| Formula | Space group | Method | vt (polycrystal) [km/s] | Debye temperature from elastic wave velocities [K] |
|---|---|---|---|---|
| Sr₂CoPtO₆ | I4/m | PBEsol | 2.620 | 386.0 |
| Zr₆Ru₂LiZn₃ | I4mm | r2SCAN | 2.700 | 343.1 |